DFT results

Within rev-vdW-DF2, the Ir(CH3NC(CH3)NCH2) adsorbate on the IrAl(110) slab with a terminating layer of Al and Ir is found to have a shortest bond from adsorbate Ir to surface Al of 2.35 Å, a shortest bond from adsorbate Ir to surface Ir of 2.45 Å, a shortest bond from adsorbate C to surface Ir of 2.13 Å, a shortest bond from adsorbate N to surface Al of 2.00 Å, a shortest bond from adsorbate N to surface Ir of 2.39 Å and a longest C-N bond length within the adsorbate of 1.49 Å.